DFT results

We ran DFT-PBEsol on interstitial copper in monoclinic hafnium oxide (net charge +1 e) and found that its on-site force constant of Cu along the softest direction is 2.7 eV/Å², its Cu self-force constant in the principal direction of intermediate stiffness is 11.6 eV/Å² and its Cu self-force constant along the stiffest principal axis is 19.6 eV/Å².